Computed values

Calculations on a neutral Sb vacancy in Ag6InSb [P4/mmm, #123] (supercell size: 32 atoms) with r2SCAN meta-GGA yield a mean density of states in a window of roughly ±0.4 eV centred on EF of 0.264 states/eV per atom.

With HSE12s, we obtain for TiMnS4 [P2/m, #10] a net spin moment of 0.50 μ_B/atom.

With r2SCAN meta-GGA, we obtain for Ga incorporated on the Al sublattice (next to 8 Al and 6 Mo) in Mo4Al3 [I4/mmm, #139] (substitution level 1/15) an a of 3.235 Å, a unit-cell edge length c of 20.46 Å, a doped-site bond distance d_avg, averaged over the 14 nearest neighbours of 2.909 Å and a lattice volume change on a per-atom basis of -0.026 %.

Calculations on Ru4Rh5 [I4/mmm, #139] with HSE06 hybrid DFT (remark: doubtful: it includes the strain energy of another functional's geometry) yield an enthalpy of formation of 0.02 eV/atom.

With HSE06 hybrid DFT, we obtain for a neutral O interstitial in Zr4O [R-3, #148] (supercell size: 30 atoms) a mean density of states in a window of roughly ±0.4 eV centred on EF of 0.372 states/eV per atom.

Calculations on Cd incorporated on the Ga sublattice in Ti2GaN MAX phase (substitution level 1/8) with HSE06 hybrid DFT yield a mean density of states in a window of roughly ±0.4 eV centred on EF of 0.317 states/eV per atom.

With HSE06 hybrid DFT, we obtain for Zr5Sb3As [P63/mcm, #193] a mean density of states in a window of roughly ±0.4 eV centred on EF of 0.445 states/eV per atom.

With r2SCAN meta-GGA, we obtain for Pd incorporated on the Au sublattice (site 2 of 2) in ScRhAu2 [I-4m2, #119] (substitution level 1/16) an a of 4.083 Å, a unit-cell edge length c of 8.001 Å, a doped-site bond distance d_avg, averaged over the 12 nearest neighbours of 2.845 Å and a lattice volume change on a per-atom basis of -0.378 %.